First-principles data

1. trigonal Ti3VC2Sn2 in P3m1, #156: HSE12 average DOS within approximately ±0.2 eV of the Fermi level 0.363 states/eV per atom